Simulation summary

crystal	case	theory	avg. bond length (stretching bonds) [Å]	axial component of the bond's Cartesian interatomic force constant [eV/Å²]
α-cristobalite SiO2(101) surface with 4.9 single silanol groups per nm²	band of the O-H stretch of OH bonded to Si (one mode per cell) at the reacting site before the step O-SiMe3* + GaMe3 → O-GaMe2* + SiMe4 (earlier: SiMe3(NMe2) binds at O-H and loses NMe2 as HNMe2), supercell cross-section 1.6 nm²	r²SCAN+rVV10	0.963	48.9